CdRbP (No. 129) (on the lattice of KCdP) was studied in TM, where its theoretical minimum vertical band gap equals 0.849 eV. CdB2SiO6 (R-3) was studied in HSE06, where its theoretical minimum vertical band gap equals 6.382 eV, its hole conductivity effective mass (directional harmonic mean) equals 1.616 m_e, its isotropic shear modulus μ (Hill approximation) equals 83.47 GPa, its E_VRH equals 215.8 GPa, its elastic modulus C11 equals 420.7 GPa and its elastic modulus C12 equals 129.3 GPa. Zn3Be2SSe4 (No. 160) (at 4 GPa) was studied in r²SCAN+rVV10, where its theoretical minimum vertical band gap equals 2.674 eV. Within LDA, Al3InP2As2 (No. 115) (-1% uniaxial strain along [110]) is found to have a theoretical minimum vertical band gap of 1.264 eV.